crystal & system & method & remark & vertical emission energy if radiative (electron capture at charge 0) [eV] & vertical photoionization energy (hole release from charge 0) [eV] \\
\hline
GaN & beryllium at the gallium position next to scandium at the gallium position, N↑ − N↓ equivalent to 1 μB at q = 0 and 0 μB at q = -1 & DFT-HSE06 & such energies were too low in their lab check & 1.62 & 1.59 \\